Within DFT-r2SCAN, V2O5 [Pnma] is found to have a ΔHf of -2.47 eV atom⁻¹. Experimentally, V2O5 (Pmmn) has a formation enthalpy of -1562 kJ/mol (298 K).
Li4MoO5 [P-1] was studied in DFT-r2SCAN, where its density equals 3.85 g cm⁻³, its energy relative to competing phases equals 11 meV per atom and its cohesive energy per atom equals 4.90 eV atom⁻¹.
silicon(IV) sulfide (SiS2) [P4_2/nmc] was studied in DFT-HSE06, where its calculated band gap equals 2.65 eV.
Within DFT-r2SCAN, Sr5P2O2 [P4/mmm] is found to have a calculated band gap of 1.38 eV.
NiInGe [P2_1/m] was studied in DFT-r2SCAN, where its cell volume per atom equals 17.9 Å³ per atom.
Within DFT-r2SCAN, AgZnAlO3 [P2_1/m] is found to have a cell volume per atom of 11.5 Å³ per atom.
Within r²SCAN+rVV10, LiFeSe2 [P1] is found to have a ΔHf of -0.74 eV atom⁻¹.
Within r²SCAN+U, by a search for non-collinear orders, CaCuO2 [P6122] is found to have a net magnetic moment (non-collinear calculation) of 0.00 μB per formula unit.